DFT results

Within HISS, an O dangling bond (backed by two Hf) with F in place of the O near the interface of amorphous HfO2 on monolayer MoS2 (1.4 Å into the amorphous HfO2 from interface 2) (remark: one site in one model; shallow levels aren't counted) is found to have a stable charge state across the band gap of monolayer MoS₂ of 0.00 e. Within HSE06+D3(BJ), an O vacancy with added 2 F near the interface of amorphous SiO2 on monolayer MoS2 (1.8 Å into the amorphous SiO2 from interface 1) (remark: one site in one model; shallow levels aren't counted) is found to have a stable charge state across the band gap of monolayer MoS₂ of 0.00 e. an N vacancy in the interfacial region of the h-BN/ML-MoS₂ stack (1.8 Å into the h-BN from interface 1) was studied in HISS (remark: one site in one model; shallow levels aren't counted; includes a wider rearrangement of the stack), where its stable charge state across the band gap of monolayer MoS₂ equals 1 e. an O vacancy near the interface of a-Al₂O₃ on ML MoS₂ (layer: amorphous Al₂O₃, distance from interface 2: 3.8 Å, bonded atoms: 3 Al) was studied in HISS (remark: one site in one model; shallow levels aren't counted; a nearby site is lower; a lower state of another sort isn't counted; a lower structure may be missing), where its stable charge state across the band gap of monolayer MoS₂ equals 2 e.